First-principles data

Task: estimate the BEEF-vdW result for LiAu (Pmma) (remark: doubtful: it relaxed to a cell whose proportions differ from the given one's by over 8%).
Answer: enthalpy of formation -0.55 eV/atom

Task: estimate the r2SCAN result for inverse perovskite InSc3N (-3% uniaxial strain along [111], other dimensions held) (remark: without LO-TO splitting).
Answer: maximum zone-center phonon frequency (no LO-TO splitting) 505 cm⁻¹

Q: What does r2SCAN give for ZrCuGe (P4/nmm)?
A: The lattice constant a is 3.813 angstrom, the lattice parameter c is 6.717 angstrom, the crystallographic density D_x is 7.735 g/cm3 and the mean nearest-neighbor separation is 2.591 angstrom.

Q: What does r2SCAN give for CaSrBa2Se4 (P2/m) (remark: without LO-TO splitting)?
A: The maximum zone-center phonon frequency (no LO-TO splitting) is 184 cm⁻¹.

Q: What does r2SCAN give for Al3WHf2 (R-3m) (+1.5% uniaxial strain along [0001])?
A: The lattice constant a is 5.238 angstrom, the lattice parameter c is 13.30 angstrom, the crystallographic density D_x is 9.803 g/cm3, the mean nearest-neighbor separation is 2.778 angstrom, the shortest W–neighbor distance in the first coordination shell is 2.683 angstrom and the longest W bond length in the first coordination shell is 2.683 angstrom.

Q: What does DSH+SOC give for La4S2TeSeH4 (C2/m) (+0.75% biaxial strain in the (010) plane)?
A: The computed minimum direct band gap is 2.961 eV.

Q: What does optB86b-vdW give for FeSr2O3 (Immm)?
A: The net spin moment is 0.43 Bohr magnetons per atom.

Task: estimate the r2SCAN result for TaRu5Si4 (P4/mmm) (-0.75% biaxial strain in the (110) plane).
Answer: softest optical mode frequency at q = 0 (negative if unstable) 26.63 cm⁻¹